{"compound": "Cs₄ZnSb₂ (cesium zinc antimonide)", "space_group": "R3̄m", "method": "PBEsol+SOC", "directional harmonic mean hole mass ⟨1/m_h*⟩⁻¹ [m_0]": 1.217, "VRH shear modulus G [GPa]": 4.63, "Young's modulus (Voigt–Reuss–Hill average) [GPa]": 12.20, "C11 [GPa]": 18.38, "C12 [GPa]": 7.79}
{"compound": "BeO2", "space_group": "Pa-3", "system": "-1% biaxial strain in the (001) plane", "method": "r2SCAN", "V/N [Å³/atom]": 6.4}